DFT results

crystal	system	theory	remark	result
isolated neutral Rb–Hf atom pair	unrestricted formalism, lowest electronic state obtained	scalar-relativistic r²SCAN	-	expectation value of S² (0.35 Å apart) 0.76; expectation value of S² (0.4 Å apart) 0.76; expectation value of S² (0.45 Å apart) 3.75; expectation value of S² (0.5 Å apart) 3.75; expectation value of S² (0.6 Å apart) 0.77; expectation value of S² (0.7 Å apart) 0.76
ZnO (P63mc) with Zr on 2.78% of the Zn sites (1.2×10²¹ cm⁻³)	periodic array of neutral dopants, at the undoped r2SCAN lattice, no spin-orbit coupling	HSE06 on r²SCAN geometries	not checked against measurements	shift of the valence band edge on doping (aligned at the host's cores) -0.018 eV; spectral weight kept by the valence band edge 83 %; share of the valence band edge on Zr 0.1 %; shift of the conduction band edge on doping (aligned at the host's cores) -0.248 eV; spectral weight kept by the conduction band edge 97 %; share of the conduction band edge on Zr 1.1 %
a-InGaZnO (In:Ga:Zn = 5:1:3)	O atom (bonded to 4 In; 2.63 Å from the defect) at interstitial H (charge -1; as H on metal; nearest metals In at 1.8 Å, In at 2.3 Å, In at 2.4 Å, Zn at 2.7 Å and In at 3.4 Å)	LAK on r²SCAN geometries	such values missed their lab check; a learned potential made the glass; usually not the lowest form at this charge; includes a lasting rearrangement of the glass	quadrupole coupling C_Q of ¹⁷O -1.18 MHz
gas-phase dissociative electron attachment e⁻ + RhCp(C2H4)2 → Rh(C2H4)2 + Cp⁻	-	ωB97M-V//ωB97X-D3(BJ)	not checked against measurements	thermochemical threshold energy at 0 K 1.55 eV